Task: estimate the HSE06 hybrid DFT result for neutral V_Al in orthorhombic Na3AlAs2 (space group Ibam) (48 atoms per supercell, pure elements as reference).
Answer: formation energy E_f 3.98 eV

Task: estimate the DFT (PBEsol) result for a neutral O vacancy (site 2 of 2) in Mg2AlBiO6 (space group R3) (40-atom cell, from the pure elements).
Answer: formation energy E_f 1.83 eV

Q: What does AM05 give for neutral V_As in zinc-blende indium arsenide (32-atom cell, In-rich growth conditions) (remark: doubtful: it includes the strain energy of another functional's geometry)?
A: The formation energy E_f is 2.25 eV.

Q: What does PET-OMat-S (machine-learned potential) give for neutral V_Ge (next to 3 Ni and 6 Ti) in trigonal TiNiGe (space group P31m) (27 atoms per supercell, pure elements as reference)?
A: The formation energy E_f is 2.98 eV.

Task: estimate the r2SCAN+D3(BJ)-ATM result for neutral Sc_Y (site 3 of 4) in monoclinic Y4ScSe7 (space group Cm) (36 atoms per supercell, pure elements as reference) (remark: doubtful: it includes the strain energy of another functional's geometry).
Answer: formation energy E_f 1.03 eV

Task: estimate the SG4 result for neutral Li_i in monoclinic SnHf2MoS8 (space group C2/m) (24 atoms per supercell, pure elements as reference) (remark: doubtful: it includes the strain energy of another functional's geometry).
Answer: formation energy E_f -2.37 eV

Q: What does DFT (PBEsol) give for a neutral Zn vacancy (8-fold site) in La3Ag5Zn6 (space group C2/m) (28-atom cell, from the pure elements)?
A: The formation energy E_f is 1.24 eV.

Q: What does r2SCAN+D3(BJ) give for a neutral K vacancy (site 2 of 3) in CsK3Au2Sb2 (space group Pm) (32-atom cell, from the pure elements)?
A: The formation energy E_f is 1.57 eV.

Task: estimate the r2SCAN+rVV10 result for neutral V_Rb in tetragonal RbTlClBr (space group P4/mmm) (32 atoms per supercell, pure elements as reference).
Answer: formation energy E_f 4.62 eV

Q: What does r2SCAN+rVV10+SOC give for neutral Sn_i in trigonal ordered Sn0.3125Ge0.3125Si0.375 (space group P3m1) (48 atoms per supercell, pure elements as reference) (remark: doubtful: it includes the strain energy of another functional's geometry)?
A: The formation energy E_f is 2.33 eV.

Task: estimate the HSE06+D3(BJ) result for neutral Sn_i in rhombohedral NbSn2S6 (space group R-3) (36 atoms per supercell, pure elements as reference) (remark: doubtful: it includes the strain energy of another functional's geometry).
Answer: formation energy E_f -0.79 eV

Task: estimate the PET-OMat-S (machine-learned potential) result for neutral V_P (site 1 of 2) in trigonal Ga5AlP2As4 (space group P3m1) (36 atoms per supercell, pure elements as reference).
Answer: formation energy E_f 3.11 eV

Q: What does r2SCAN+rVV10 give for neutral Sn_Al in orthorhombic SnAl2O4 (space group Ama2) (42 atoms per supercell, pure elements as reference)?
A: The formation energy E_f is 5.78 eV.

Q: What does HSE06 hybrid DFT give for neutral V_Sc (site 1 of 2) in hexagonal Sc2S (space group P6_3mc) (24-atom cell, Sc-rich growth conditions) (remark: doubtful: it includes the strain energy of another functional's geometry)?
A: The formation energy E_f is 1.73 eV.

Q: What does HSE06 hybrid DFT give for neutral Te_Se (site 3 of 3) in triclinic Pb7S3Se3Te (space group P1) (28 atoms per supercell, pure elements as reference)?
A: The formation energy E_f is 0.48 eV.

Task: estimate the DFT (PBEsol) result for neutral Se_Te in hexagonal ordered ScTe0.5Se0.5 (space group P-6m2) (48 atoms per supercell, pure elements as reference).
Answer: formation energy E_f -0.83 eV

Q: What does r2SCAN meta-GGA give for a neutral In vacancy in InGaAl2N4 (space group I-42m) (40-atom cell, from the pure elements)?
A: The formation energy E_f is 5.94 eV.

Q: What does DFT (PBEsol) give for neutral Vac_O (next to 2 Ta and 1 V) in tetragonal VTaO4 (space group I4_1md) (36 atoms per supercell, pure elements as reference)?
A: The formation energy E_f is 6.02 eV.

Task: estimate the r2SCAN meta-GGA result for neutral V_O in cubic Zr3TiO (space group Pm-3m) (35 atoms per supercell, pure elements as reference).
Answer: formation energy E_f 6.46 eV

Q: What does PET-OMAD-S (machine-learned potential) give for neutral Al_Sc in trigonal Sc3AgAl3Ge2 (space group P31m) (27 atoms per supercell, pure elements as reference)?
A: The formation energy E_f is 2.01 eV.

Q: What does r2SCAN meta-GGA give for neutral V_Te (site 1 of 4) in orthorhombic In4GaTe4Se (space group Imm2) (30 atoms per supercell, pure elements as reference)?
A: The formation energy E_f is 1.46 eV.

Task: estimate the HSE06 hybrid DFT result for neutral V_Te (site 1 of 3) in orthorhombic Hg4ZnSe2Te3 (space group Imm2) (30 atoms per supercell, pure elements as reference) (remark: doubtful: it includes the strain energy of another functional's geometry).
Answer: formation energy E_f 1.78 eV

Task: estimate the PET-MAD-S 1.6+D3(BJ) (machine-learned potential) result for neutral Si_Ga in monoclinic Ga2Si2O7 (space group C2/m) (33 atoms per supercell, pure elements as reference).
Answer: formation energy E_f -1.24 eV

Task: estimate the mBEEF result for neutral V_Mo (next to 2 S, 2 Se and 2 Te) in a sheet of Mo2SSe2Te (36 atoms per supercell, pure elements as reference) (remark: doubtful: it includes the strain energy of another functional's geometry).
Answer: formation energy E_f 5.42 eV